Simulation summary

Q: What does GGA-PBEsol give for the (011) TiU surface in No. 51?
A: The surface energy is 2.48 J m⁻².

Task: estimate the r2SCAN meta-GGA result for the (100) surface of Ta2ReSi in P42/nbc.
Answer: surface energy 2.94 J m⁻²

Task: estimate the r2SCAN meta-GGA result for the (20-1) Ag4TeO5 surface in No. 15 (remark: may be polar).
Answer: surface energy 0.60 J m⁻²

Task: estimate the r2SCAN meta-GGA result for the (102) AlCuSi2N4 surface in No. 82 (remark: may be polar).
Answer: surface energy 2.47 J m⁻²

Task: estimate the r2SCAN meta-GGA result for the (110) BiWNb6 surface in No. 139.
Answer: surface energy 1.61 J m⁻²

Task: estimate the r2SCAN meta-GGA result for the (2-1-16) surface of akimotoite (MgSiO3) in R-3.
Answer: surface energy 1.34 J m⁻²

Task: estimate the r2SCAN meta-GGA result for the (11-23) surface of Y2Co3Ru in R-3m.
Answer: surface energy 1.70 J m⁻²

Q: What does r2SCAN meta-GGA give for the (11-22) FeMnAs surface in No. 189?
A: The surface energy is 1.09 J m⁻².

Task: estimate the r2SCAN meta-GGA result for the (110) MnMgSc4 surface in No. 216.
Answer: surface energy 1.18 J m⁻²

Task: estimate the r2SCAN meta-GGA result for the (311) surface of Mn3Fe2SiC in Fd-3m.
Answer: surface energy 2.12 J m⁻²

Task: estimate the r2SCAN meta-GGA result for the (011) TiO2 surface in No. 62.
Answer: surface energy 0.52 J m⁻²
As measured, TiO2 (rutile, P42/mnm) has a mean surface energy of 2.2 J/m² (anhydrous surface).

Task: estimate the r2SCAN+rVV10 result for the (401) BeMgB4C4 surface in No. 8 (remark: may be polar).
Answer: surface energy 2.20 J m⁻²

Q: What does r2SCAN meta-GGA give for the (12-32) surface of Mn2Cu3Ga in R-3m?
A: The surface energy is 1.81 J m⁻².

Task: estimate the r2SCAN meta-GGA result for the (111) IrMgPb2O6 surface in No. 12.
Answer: surface energy 0.91 J m⁻²

Q: What does r2SCAN+U give for the (111) surface of YCuO3 in Pnma (remark: may be polar)?
A: The surface energy is 1.36 J m⁻².

Task: estimate the GGA-PBEsol result for the (21-30) Pd4CoBa surface in No. 187.
Answer: surface energy 1.32 J m⁻²

Q: What does r2SCAN meta-GGA give for the (100) CaBaSi surface in No. 62?
A: The surface energy is 0.58 J m⁻².

Task: estimate the r2SCAN+rVV10 result for the (10-11) ordered GeTe0.25Se0.75 surface in No. 160 (remark: may be polar).
Answer: surface energy 0.35 J m⁻²

Task: estimate the r2SCAN meta-GGA result for the (0001) surface of Zr2Mn3Ge in P63/mmc.
Answer: surface energy 2.20 J m⁻²

Task: estimate the r2SCAN+U result for the (1-11) Mn3CuF8 surface in No. 1 (remark: may be polar).
Answer: surface energy 0.57 J m⁻²

Q: What does r2SCAN meta-GGA give for the (100) AgPd6Fe surface in No. 225?
A: The surface energy is 1.61 J m⁻².

Task: estimate the r2SCAN meta-GGA result for the (101) AlMnTa surface in No. 63.
Answer: surface energy 2.38 J m⁻²

Task: estimate the r2SCAN meta-GGA result for the (10-11) Nb3ScB8 surface in No. 191.
Answer: surface energy 2.93 J m⁻²

Q: What does r2SCAN meta-GGA give for the (110) Pb2Mg3Na2 surface in No. 112?
A: The surface energy is 0.44 J m⁻².

Q: What does r2SCAN meta-GGA give for the (101) surface of NbVMn6 in P4/mmm?
A: The surface energy is 2.00 J m⁻².

Task: estimate the r2SCAN meta-GGA result for the (110) GaFe5Mn2N8 surface in No. 139.
Answer: surface energy 0.91 J m⁻²

Q: What does r2SCAN+U give for the (100) NiAgKF6 surface in No. 216?
A: The surface energy is 0.53 J m⁻².

Q: What does r2SCAN+D4 give for the (411) SiF4 surface in No. 217?
A: The surface energy is 0.12 J m⁻².

Task: estimate the r2SCAN meta-GGA result for the (01-12) BeMnCaAs2 surface in No. 156.
Answer: surface energy 0.73 J m⁻²

Q: What does r2SCAN meta-GGA give for the (114) AuMg surface in No. 141?
A: The surface energy is 0.86 J m⁻².

Task: estimate the r2SCAN meta-GGA result for the (21-30) InMn6Sb surface in No. 187.
Answer: surface energy 1.02 J m⁻²

Task: estimate the r2SCAN+rVV10 result for the (0001) GaInGe2Te surface in No. 160.
Answer: surface energy 0.24 J m⁻²